DFT results

compound  theory  shortest bond from adsorbate Si to surface Zr [Å]  shortest bond from adsorbate H to surface Zr [Å]  longest Br-Si bond length within the adsorbate [Å]  longest Si-H bond length within the adsorbate [Å]
SiH2Br2 adsorbed on Si-terminated ZrSi2(021) (c < a < b)  rev-vdW-DF2  3.27  2.12  2.24  1.53